Calculated properties

[r²SCAN] Ni5Cu2Be5Zn2 in No. 25: volume = 10 Å³/atom
[r2SCAN+U] NiSn(BO3)2(10-14) in No. 148: surface energy = 1.1 J/m2
[r²SCAN] Hf2B2C(01-15) in No. 166: surface energy = 2.4 J/m2
[r2SCAN+rVV10] CaPb4Se5 in P4/nmm, (111) surface: surface energy = 0.4 J/m2
[Eliashberg theory (on r2SCAN's linear response, with PBEsol's spin-orbit correction)] TaNbB4 in P6/mmm, spin-orbit: if heavy: superconducting temperature by isotropic Eliashberg theory = 12.3 K, superconducting temperature by anisotropic Eliashberg theory in r2SCAN, with any correction for spin-orbit coupling = 13.0 K, electron-phonon coupling λ = 0.87, logarithmic mean energy of the phonons that couple in r2SCAN, with any correction for spin-orbit coupling = 25.6 meV, Sommerfeld coefficient γ in r2SCAN, with any correction for spin-orbit coupling = 8.26 mJ/(mol K²), London penetration depth without defects in r2SCAN, with any correction for spin-orbit coupling = 31 nm
[Meep, on r2SCAN with the gap of HSE06] AgCdGaSiP2S2 in P-421m: efficiency of a flat lens's zone at 633 nm = 79 %
[r2SCAN+rVV10] CsTl3Sn4S6(100) in No. 4: surface energy = 0.3 J/m2
[r²SCAN] yttrium molybdate in No. 167: density = 2.95 g/cm³, energy above competing phases = 9 meV/atom, cohesive energy = 6.20 eV/atom; vs experiment: Y2Mo3O12 (tetragonal, P-421m): density = 4.79 g/cm³
[PBE0] CaFe2O4-type BaLa2O4: theoretical band gap = 5.3 eV
[r2SCAN, for one domain at 0 K] KNa2PO4 in No. 31: size of the longitudinal piezoelectric coefficient d along c = 10.2 pC/N
[HSE06] Cu2ZnSiTeS3 in Cm: theoretical least direct gap = 1.90 eV
[r²SCAN] Hf3Si in No. 82: net magnetic moment = 0.0 μB/atom